Q: What does CCSD(T)//ωB97X-D3(BJ) give for the gas-phase dissociative ionization e⁻ + Ge(allyl)Me3 → Ge(allyl)Me2 + CH3⁺ + 2 e⁻ (remark: not checked against measurements)?
A: The thermodynamic energy threshold E_thr at 0 K is 13.26 eV.

Task: estimate the DFT (r2SCAN) result for an O atom (bonded to 1 Ga and 2 Zn; to 1 In, 1 Ga and 2 Zn without the defect; 2.99 Å from the defect) at an O vacancy holding one H (charge +1; as H on metal; the missing O was bonded to 3 In and 1 Zn; nearest metals In at 1.8 Å, Zn at 2.0 Å, In at 2.2 Å, Ga at 3.5 Å and Zn at 3.7 Å) in amorphous multicomponent oxide with In, Ga and Zn cations in a mole ratio of 2:1:2 (remark: not checked against measurements; a learned potential made the glass; includes a lasting rearrangement of the glass; without the cell's charged background, about 0.2 eV higher per unit of positive charge; with the core hole its sign may differ).
Answer: initial-state chemical shift of the O 1s binding energy from its mean in the defect-free film 0.09 eV and initial-state ΔBE(O 1s) vs. the same atom without the defect -0.34 eV